First-principles data

GGA-PBE predicts that a (001) slab of Co2GeS2Se (P2_1) (film 11.1 angstroms in thickness) (remark: doubtful: it includes the strain energy of another functional's geometry) has a surface energy per unit area of 0.63 J/m².

SevenNet-0 (machine-learned potential) gives a (010) slab of In3PSb2 (Imm2) (film 20.1 angstroms in thickness) a surface energy per unit area of 0.28 J/m².

MACE-MPA-0+D3(BJ) (machine-learned potential) gives a (010) slab of baddeleyite-type HfO2 (film 7.8 angstroms in thickness) a surface energy per unit area of 2.83 J/m².

PET-OMat-S (machine-learned potential) predicts that the (11-20) surface of PtAg (P-6m2) (7.0 Å film) has a surface energy per unit area of 1.35 J/m².

BLYP gives a (100) slab of Fe6Mn (C2/m) (film 13.1 angstroms in thickness) (remark: doubtful: it includes the strain energy of another functional's geometry) a surface energy per unit area of 2.10 J/m².

RPBE gives a (11-20) slab of GaScMgO4 (R3m) (film 6.6 angstroms in thickness) (remark: doubtful: it includes the strain energy of another functional's geometry) a surface energy per unit area of 0.96 J/m².

SevenNet-l3i5 (machine-learned potential) predicts that a (110) slab of AlCuCoMn (P4mm) (film 4.2 angstroms in thickness) (remark: not the ground state) has a surface energy per unit area of 1.45 J/m².

LDA gives a (11-20) slab of Zn2MgTe3 (P3m1) (film 8.7 angstroms in thickness) (remark: doubtful: it includes the strain energy of another functional's geometry) a surface energy per unit area of 0.39 J/m².

PET-OMAD-S+D3(BJ) (machine-learned potential) predicts that the (11-20) surface of Li3As (P6/mmm) (4.5 Å film) has a surface energy per unit area of 0.70 J/m².

PET-OMat-S (machine-learned potential) predicts that a (100) slab of BiCuS2 (Pnma) (film 9.2 angstroms in thickness) has a surface energy per unit area of 0.30 J/m².

r²SCAN gives a (110) slab of MgCaGe (F-43m) (film 4.8 angstroms in thickness) a surface energy per unit area of 0.70 J/m².

LAK predicts that a (11-20) slab of ordered Ga0.5In0.5Sb (P3m1) (film 6.8 angstroms in thickness) (remark: doubtful: it includes the strain energy of another functional's geometry) has a surface energy per unit area of 0.42 J/m².